{"compound": "boron carbide", "space_group": "Cm", "system": "interstitial tantalum atom", "method": "HSE06 hybrid DFT", "Ta–C nearest-neighbour bond length for charge +3 [Å]": 1.96, "Ta–C nearest-neighbour bond length for charge +1 [Å]": 1.98, "Ta–B nearest-neighbour bond length for charge -1 [Å]": 2.07, "Ta–B nearest-neighbour bond length for charge -3 [Å]": 2.01}
{"compound": "4H-silicon carbide", "space_group": "P63mc", "system": "tantalum substituting for carbon, 2a site, CN = 4 (Si), d_avg = 1.89 Å", "method": "r2SCAN meta-GGA", "Ta–C nearest-neighbour bond length for charge +2 [Å]": 2.30, "tantalum displacement from the lattice site in the +2 charge state [Å]": 0.94, "Ta–Si nearest-neighbour bond length for charge +1 [Å]": 2.29, "tantalum displacement from the lattice site in the +1 charge state [Å]": 0.93, "Ta–Si nearest-neighbour bond length for charge 0 [Å]": 2.26, "tantalum displacement from the lattice site in the 0 charge state [Å]": 1.00}